Calculated properties

Q: What does DFT-LDA give for HgZnTe₂ (P4̄m2, #115)?
A: The energy of formation is -0.3 eV/atom.

Task: estimate the DFT-LDA result for TiTa (Cmmm, #65).
Answer: density of states within about 0.2 eV of the Fermi level 1.647 states/eV per atom and mean Fermi velocity 3.858 10⁵ m/s